When an In atom (bonded to 5 O; 3.66 Å from the defect) at an O vacancy (charge +2; the missing O was bonded to 1 In and 3 Zn; nearest metals Zn at 2.2 Å, In at 2.2 Å, Zn at 2.4 Å, Zn at 2.5 Å and Zn at 3.3 Å) in amorphous InGaZnO4 is calculated with HSE06 on r²SCAN geometries (remark: such values missed their lab check, which had only other elements; a learned potential made the glass; the sign means little, as η is near 1), the quadrupole coupling C_Q of ¹¹⁵In is -206 MHz.